Computed values

formula	symmetry	case	theory	result	lab value
WNi	I41/amd, #141	-	r2SCAN meta-GGA	D_calc 15.11 g/cm³; ΔE vs. competing phases 280 meV per atom; cohesion energy 6.08 eV atom⁻¹; DOS at the Fermi level 0.96 per eV per atom	-
KBaFe2O6	P4/mmm, #123	-	r2SCAN meta-GGA	D_calc 5.51 g/cm³; cohesion energy 4.67 eV atom⁻¹; DOS at the Fermi level 0.306 per eV per atom	-
K2Mn5F12	R-3, #148	-	r2SCAN+U	D_calc 3.76 g/cm³; ΔE vs. competing phases 44 meV per atom	-
β′-NdMg7	Pmmn, #59	-	DFT (PBE)	D_calc 2.65 g/cm³; ΔE vs. competing phases 8 meV per atom; DOS at the Fermi level 0.48 per eV per atom	-
S8O	Pca21	-	rev-vdW-DF2	D_calc 2.16 g/cm³; ΔE vs. competing phases 43 meV per atom	density = 2.13 g/cm³
Cs2TlF5	Cmcm, #63	-	r2SCAN meta-GGA	D_calc 4.75 g/cm³; cohesion energy 3.53 eV atom⁻¹	-
A15 V3Ga	-	-	DFT (PBEsol)	D_calc 7.02 g/cm³; DOS at the Fermi level 2.04 per eV per atom	density = 6.6 g/cm³ (A15 (Cr3Si type))
Ba2EuI6	R-3, #148	-	DFT (PBE)	D_calc 3.90 g/cm³; ΔE vs. competing phases 21 meV per atom; cohesion energy 3.25 eV atom⁻¹	-
YCoB2	Pnma, #62	-	r2SCAN meta-GGA	D_calc 6.13 g/cm³; ΔE vs. competing phases 77 meV per atom; cohesion energy 5.80 eV atom⁻¹	-
LaGa2Ge2	R-3m, #166	NM calculation	r2SCAN meta-GGA	D_calc 6.07 g/cm³; cohesion energy 3.97 eV atom⁻¹; DOS at the Fermi level 0.219 per eV per atom	-
Sr2Au9Cd8	R-3m, #166	-	r2SCAN meta-GGA	D_calc 11.73 g/cm³; ΔE vs. competing phases 69 meV per atom; cohesion energy 2.61 eV atom⁻¹; DOS at the Fermi level 0.39 per eV per atom	-
RaRu2O6	Fd-3m, #227	-	r2SCAN meta-GGA	D_calc 6.87 g/cm³; ΔE vs. competing phases 49 meV per atom; cohesion energy 5.04 eV atom⁻¹	-
CsVCl6	R-3m	-	r2SCAN+rVV10	D_calc 2.88 g/cm³; cohesion energy 3.26 eV atom⁻¹	-
Mn2VF6	P-31m, #162	-	r2SCAN+U	D_calc 4.02 g/cm³; ΔE vs. competing phases 38 meV per atom	-
LiNbOsSn	F-43m, #216	-	r2SCAN meta-GGA	D_calc 10.70 g/cm³; ΔE vs. competing phases -79 meV per atom; cohesion energy 5.21 eV atom⁻¹	-
Y2Be2O5	C2/c, #15	-	r2SCAN meta-GGA	D_calc 4.99 g/cm³; ΔE vs. competing phases 77 meV per atom; cohesion energy 6.74 eV atom⁻¹	-